crystal	space group	functional	E_f [eV per atom]
hexagonal Sc₃Se	No. 187	DFT-r2SCAN	-0.8
orthorhombic SrIn₂Te₂Se₂	No. 66	r2SCAN+rVV10	-1.0